Simulation summary

Sr2InO3F (P4/nmm) by DFT-HSE06 -> lowest optical phonon at the zone centre (negative if imaginary) -55.48 cm⁻¹
CdHg2S3 (Cc) by DFT-r2SCAN -> lowest optical phonon at the zone centre (negative if imaginary) 21.55 cm⁻¹
Mg3Zn4Se7 (R3m) by DFT-r2SCAN -> lowest optical phonon at the zone centre (negative if imaginary) 28.09 cm⁻¹, mean lattice thermal conductivity at 300 K 12.43 W/(m K), lattice thermal conductivity across the c axis at 300 K 13.25 W/(m K), lattice thermal conductivity along the c axis at 300 K 10.79 W/(m K), mean lattice thermal conductivity at 300 K with a single isotope of each element 13.19 W/(m K)
GaSb3N3As (P3m1) by PET-OMAD-S (machine-learned potential) -> lowest optical phonon at the zone centre (negative if imaginary) 37.24 cm⁻¹